Computed values

1. SiH(NMe2)3 adsorbed on α-cristobalite SiO2(101) with 4.9 single silanols per nm², 0.61 intact molecules per nm²: rev-vdW-DF2//r2SCAN+rVV10 (remark: the same calculation in r2SCAN+rVV10 missed its lab check) ΔE_ads (negative means binding) -0.86 eV
2. COS on Si(100)(2×1) with a single OH and a single H on each dimer, the OH groups aligned on one side of the row, 0.85 intact molecules per nm²: r2SCAN+rVV10 (remark: not checked against measurements; at best metastable, as a reacted form is lower in r2SCAN+rVV10) ΔE_ads (negative means binding) -0.27 eV